{"compound": "Ga2Ag2TeS3", "space_group": "C2, #5", "method": "r2SCAN+rVV10", "shear modulus [GPa]": 15, "Young's modulus [GPa]": 42}